DFT results

* tetragonal Na4H8InBO8Cl2 in P-4m2: PBE0 (remark: doubtful: it includes the strain energy of another functional's geometry) enthalpy of mixing ΔH_mix from the P4/nmm end members Na2H4BO4Cl and Na2H4InO4Cl 1.012 meV/atom